| crystal | space group | case | method | remark | electronic density of states near the Fermi level (within about 0.2 eV) [states/eV per atom] |
|---|---|---|---|---|---|
| AuPt2Sr6 | No. 162 | +2.4% biaxial strain in the (0001) plane, other dimensions held | DFT (r2SCAN) | doubtful: the k-mesh, or the interpolation on it, may be too coarse | 0.523 |